compound  symmetry  case  functional  Bader charge on Te for defect charge state q = +2 [e]  Bader charge on Te for defect charge state q = 0 [e]  Bader charge on Te for defect charge state q = -2 [e]
stibnite Sb2S3  Pnma  Te on S's site, on the 4c site with 3 Sb neighbours at a mean 2.63 Å  r2SCAN+rVV10  0.10  -0.35  -0.39